Calculated properties

Task: estimate the r²SCAN result for Ti-site Nb (Nb$_{\mathrm{Ti}}$) in Zr$_{5}$Ti$_{2}$N$_{7}$ (zirconium titanium nitride) (I4/mmm, #139) (10% Nb).
Answer: lattice parameter along the a axis 3.190 angstrom, c-axis length 31.54 angstrom, mean distance between the dopant and its 6 nearest neighbours 2.303 angstrom and change in average atomic volume 0.242 %

Q: What does HSE06+D3(BJ) give for Sb$_{3}$SeS$_{2}$ (P1, #1) (remark: doubtful: it includes the strain energy of another functional's geometry)?
A: The ΔE$_{mix}$ vs. Imm2 SbSe and Imm2 SbS is 4.825 meV/atom.

Task: estimate the SevenNet-l3i5 (machine-learned potential) result for Ir substituting for Nb in C15 NbCo2 (Fd-3m) (1 in 8).
Answer: substitution energy -0.49 eV

Task: estimate the PET-OMat-S (machine-learned potential) result for a (010)-oriented surface of K$_{2}$Ni$_{3}$Se$_{4}$ (potassium nickel selenide) (Fddd, #70) (7.8 Å film).
Answer: surface formation energy 0.66 J/m²

Task: estimate the r2SCAN+D3(BJ) result for SrZn$_{2}$AlSi (strontium zinc aluminum silicide) (I4mm, #107).
Answer: enthalpy of formation -0.34 eV per atom

Q: What does PET-OMAD-S (machine-learned potential) give for a (010)-oriented surface of Y$_{2}$IrSi$_{2}$ (yttrium iridium silicide) (C2/m, #12) (6.3 Å film)?
A: The surface formation energy is 1.72 J/m².

Task: estimate the r2SCAN+rVV10 result for Zn-site Co (Co$_{\mathrm{Zn}}$) in LiNbO3-type ZnGeO$_{3}$ (1 in 8) (remark: doubtful: it includes the strain energy of another functional's geometry).
Answer: substitution energy 1.05 eV

Task: estimate the HISS+SOC result for BaTiV2O8 (C2/m).
Answer: theoretical E$_{gap}$ 4.55 eV